formula, symmetry, system, functional, remark, result
Ag2POF5, "Imm2, No. 44", -, DFT-PBEsol, -, minimum optical phonon frequency ω_min at the Γ point (imaginary modes negative) -32.96 cm⁻¹
ordered Hf0.5Ti0.5Al, "P4/mmm, No. 123", -, PBEsol+SOC, -, average DOS within approximately ±0.2 eV of the Fermi level 0.839 states/eV per atom; mean Fermi speed 3.943 10⁵ m/s
SrAuCuGe2, I-4m2, "+2.25% biaxial strain in the (001) plane, other dimensions held", HSE12, without LO-TO splitting, highest phonon wavenumber at q = 0 (without LO–TO splitting) 211 cm⁻¹
ordered Ba0.25Sr0.75Sn0.25Ge0.75, "Pmm2, No. 25", -, DFT-PBEsol, -, bulk elastic modulus 38 GPa